GGA-PBE run on Sn2ZrTiO6 (Pmm2, No. 25) finished: E_form = -2.34 eV atom⁻¹
GGA-PBE run on GaAl2P2As (Imm2) finished: bulk modulus B = 75 GPa
GGA-PBE run on AuRuV2O7 (C2, No. 5) finished: average Ru-site bond length (6 nearest neighbors) = 2.006 Å
DFT-LDA run on D022 TaAl3 (I4/mmm) (remark: without LO-TO splitting) finished: ω_max(Γ) = 372 cm⁻¹
GGA-PBEsol run on CSi3 (P-4m2, No. 115), strained +2.25% in shear between [100] and [001] finished: DOS within ~0.2 eV of E_F = 0.149 states/eV per atom, E_strained − E_unstrained = 2.495 meV per atom, shear stress = 2.434 GPa
GFN1-xTB (tight binding) run on Ti3CN2 (P-3m1, No. 164), under biaxial strain of +0.5% in the (11-20) plane finished: volume per atom = 9.5 Å³/atom
PBE+D4 run on NaAlTe2 (I4/mcm) finished: electron band mass = 0.28 m_0
vdW-DF-cx run on CdZnS2 (P3m1) finished: theoretical energy band gap = 1.48 eV
GGA-PBE run on CaCdSbI (Pmm2, No. 25), under an applied pressure of 1 GPa finished: electron band mass = 0.25 m_0
GGA-PBE run on 2H-SiC (P63mc), started as wurtzite (remark: doubtful: it includes the strain energy of another functional's geometry) finished: E − E(R3m) = 4.45 meV per atom
SevenNet-l3i5 (machine-learned potential) run on IrCo2NiAl4 (Pmm2, No. 25) finished: lowest ω_opt(Γ) (< 0 if imaginary) = 75.90 cm⁻¹
GGA-PBEsol run on BaB6 (Pm-3m), -3.6% biaxial strain in the (110) plane, other dimensions held finished: average nearest-neighbor distance = 1.871 Å, shortest bond length from B to its first coordination sphere = 1.655 Å, longest B bond length in the first coordination shell = 1.760 Å
DFT-LDA run on CdI2-type SnSe2, (0001)-plane biaxial strain: -1.5%, cell clamped out of plane finished: lowest ω_opt(Γ) (< 0 if imaginary) = 131.2 cm⁻¹
GGA-PBEsol run on Zr4VC5 (R-3m, No. 166), under biaxial strain of -1.5% in the (0001) plane finished: out-of-plane strain normal to (0001) = 0.926 %
GGA-PBEsol run on ZnSiN2 (P3m1, No. 156) finished: density = 4.825 g cm⁻³, average nearest-neighbor distance = 1.781 Å, lattice parameter a = 3.044 Å, c = 5.210 Å, average Si-site bond length (4 nearest neighbors) = 1.820 Å
vdW-DF-cx run on Hf5SiN8 (R-3m, No. 166) finished: volume per atom = 12.3 Å³/atom
GGA-PBEsol run on dhcp Al, under an applied pressure of 6 GPa (remark: without LO-TO splitting) finished: ω_max(Γ) = 365 cm⁻¹
GGA-PBE run on Ga2TeSe (Fmmm, No. 69), under biaxial strain of -0.5% in the (001) plane finished: E_strained − E_unstrained = 0.368 meV per atom, mean in-plane stress σ_∥ (positive = tensile) = -0.345 GPa
PET-OMat-S (machine-learned potential) run on Ge5HfN8 (I-4) finished: volume per atom = 12.4 Å³/atom
PET-OMat-S (machine-learned potential) run on Fe3NiB2 (Cmcm) finished: volume per atom = 9.0 Å³/atom
DFT-LDA run on RuCo2Si6 (Immm) finished: DOS within ~0.2 eV of E_F = 0.450 states/eV per atom
PET-OMat-S (machine-learned potential) run on Ga2AlAsSb2 (Imm2, No. 44) finished: E_form = -0.21 eV atom⁻¹
optB88-vdW run on 1T-PtSe2, -3% axial strain along [1-100] at fixed cross-section (remark: doubtful: it relaxed to a cell whose proportions differ from the given one's by over 8%) finished: DOS within ~0.2 eV of E_F = 0.184 states/eV per atom, E_strained − E_unstrained = 10.42 meV per atom, uniaxial stress (+ tensile, − compressive) = -5.173 GPa
GGA-PBE run on CdMgSSe (P3m1) finished: lowest ω_opt(Γ) (< 0 if imaginary) = 49.60 cm⁻¹
GGA-PBE run on CaMgNH (I-4m2), on the lattice of CaMgNF finished: theoretical energy band gap = 1.42 eV
GGA-PBEsol run on WSe3 (Pm-3m) finished: E_form = 0.25 eV atom⁻¹
DFT-LDA run on NiCuAl6 (P-6m2) finished: volume per atom = 14.5 Å³/atom
r²SCAN run on Sc2GaP3 (P-6m2) finished: volume per atom = 18.5 Å³/atom
DFT-LDA run on rutile HfO2 (P42/mnm) (remark: doubtful) finished: elastic stiffness constant C11 = 298.0 GPa, elastic stiffness constant C12 = 217.7 GPa, elastic stiffness constant C13 = 168.9 GPa, elastic stiffness constant C33 = 516.0 GPa, Hill-averaged Poisson ratio = 0.305 [experimental value: HfO2 (phase not stated): Poisson's ratio = 0.2]
EAM (force field) run on Ni3Al4 (C2/m, No. 12), under uniaxial strain of -1.6% in the [100] direction finished: volume per atom = 13.8 Å³/atom
PBE+D3(BJ) run on W3MoS2Se6 (P3m1) finished: density = 8.555 g cm⁻³, average nearest-neighbor distance = 2.491 Å, lattice parameter a = 3.245 Å, c = 25.22 Å, average Mo-site bond length (6 nearest neighbors) = 2.520 Å
rev-vdW-DF2 run on Pt2SnSi (Pmn21) finished: theoretical energy band gap = 0.00 eV